DFT results

Task: estimate the PBEsol+U result for trigonal Mn2BiCl [P3m1].
Answer: net magnetization 0.00 Bohr magnetons per atom

Q: What does HSE06 give for cubic ScN (scandium(III) nitride) [F-43m] (on the lattice of InN)?
A: The theoretical direct band gap is 3.614 eV.
When unstrained ScN (rock-salt, Fm-3m) is measured, the smallest direct gap is 2.1 eV.

Q: What does r²SCAN give for tetragonal Sr3HfTi2O9 [P4/mmm]?
A: The cell length a is 3.994 Å, the cell length c is 11.89 Å, the ρ is 5.961 g/cm³, the mean distance to the closest neighbouring atom is 2.128 Å, the shortest bond length from O to its first coordination sphere is 1.924 Å and the maximum first-shell O–neighbour separation r_max is 2.081 Å.

Q: What does PBE+D3(BJ) give for HfSSe [P3m1] (at 1 GPa)?
A: The volume strain εV is -2.647 %.

Q: What does LDA give for GaAlN2 [P3m1]?
A: The ρ is 4.882 g/cm³, the mean distance to the closest neighbouring atom is 1.890 Å, the cell length a is 3.115 Å, the cell length c is 5.048 Å and the shortest interatomic distance involving Ga is 1.914 Å.

Q: What does HSE06@PBE give for wurtzite cadmium(II) selenide?
A: The theoretical VBM–CBM gap is 1.43 eV.
When it is measured, the band gap is 1.74 eV (300 K).

Q: What does r²SCAN give for cubic ordered Mg0.75Zn0.25S [Pm-3m] (-2.25% biaxial strain in the (001) plane)?
A: The E_strained − E_unstrained is 10.21 meV atom⁻¹ and the half-trace of the in-plane stress tensor (compression negative) is -4.480 GPa.

Q: What does revPBE give for alpha-caesium lead triiodide?
A: The arithmetic mean of the Voigt and Reuss shear moduli is 6.02 GPa, the Hill-averaged Young's modulus is 15.57 GPa, the C11 is 28.52 GPa, the C12 is 4.55 GPa and the C44 is 3.65 GPa.

Q: What does PBEsol give for MgGa2GeN4 [I-4]?
A: The lowest optical-branch frequency at the BZ center (negative for an imaginary mode) is 198.9 1/cm.

Task: estimate the PBEsol result for trigonal TiMoC [P3m1] (+1% uniaxial strain along [0001]).
Answer: cell length a 2.982 Å, cell length c 4.824 Å, ρ 6.967 g/cm³, mean distance to the closest neighbouring atom 2.103 Å, shortest bond length from Ti to its first coordination sphere 2.099 Å and maximum first-shell Ti–neighbour separation r_max 2.099 Å

Task: estimate the PBEsol result for GaAl5As6 [P3m1].
Answer: theoretical VBM–CBM gap 1.25 eV

Task: estimate the SevenNet-0 (machine-learned potential) result for trigonal Au5PdSn6 [P-3m1].
Answer: lowest optical-branch frequency at the BZ center (negative for an imaginary mode) 19.07 1/cm